Calculated properties

r2SCAN-L predicts that a Se atom occupying an O lattice site (next to 1 Ga and 1 Ta) in catangasite (Ca3Ga3Si2TaO14) (substitution level 1/28) has a theoretical largest spacing between adjacent energy levels near the Fermi level of 3.131 eV and a theoretical energy gap between occupied and unoccupied states of 3.131 eV.